{"compound": "rhombohedral KNaSr2Cl6", "space_group": "R3", "system": "+2.25% uniaxial strain along [11-20], other dimensions held", "method": "PET-OMat-S+D3(BJ) (machine-learned potential)", "E_strained − E_unstrained [meV atom⁻¹]": 1.678, "σ (uniaxial, tension positive) [GPa]": 0.775}
{"compound": "orthorhombic PdSn", "method": "vdW-DF2", "computed energy gap [eV]": 0.00, "measured": "band gap 0 eV (B31, a metal, no gap)"}
{"compound": "cubic Ni3In", "space_group": "Pm-3m", "system": "+5.4% shear strain between [110] and [001]", "method": "HISS", "remark": "doubtful", "E_strained − E_unstrained [meV atom⁻¹]": -192.3, "σ_shear [GPa]": 5.333}
{"compound": "C2HCl5", "space_group": "Pnma", "system": "+1.6% uniaxial strain along [001]", "method": "DFT (LDA)", "electron effective mass m* [m₀]": 2.05}
{"compound": "orthorhombic Hf5C4N", "space_group": "Immm", "method": "DFT-r2SCAN", "computed energy gap [eV]": 0.00}
{"compound": "rhombohedral W2CoAl3", "space_group": "R-3m", "method": "EAM (force field)", "remark": "doubtful: it relaxed to a cell whose proportions differ from the given one's by over 8%", "mean atomic volume [Å3/atom]": 15.3}
{"compound": "orthorhombic Fe2Co3PtNi2", "space_group": "Pmm2", "method": "DFT-PBEsol", "total magnetic moment per atom [μ_B/atom]": 1.47}
{"compound": "tetragonal ZrNb2N", "space_group": "P4/nmm", "method": "HSE12s", "computed energy gap [eV]": 0.00}